- Ru₂RhAl₃(110) surface in P4/mmm, tetragonal, 6.3-Å-thick slab: HSE calculated energy gap 0.0 eV
- Ti₃Se(100) surface in I4̄, tetragonal, 10.1-Å-thick slab: BEEF-vdW calculated energy gap 0.0 eV
- VB₃(112̄0) surface in R3̄m, rhombohedral, 5.8-Å-thick slab: HSE calculated energy gap 0.0 eV
- InGa₄P₄As(010) surface in Cm, monoclinic, 3.9-Å-thick slab: HISS+SOC calculated energy gap 2.7 eV